potassium tricyanomethanide [R-3c, no. 167] | HSE06 hybrid DFT | calculated Eg (direct) 5.09 eV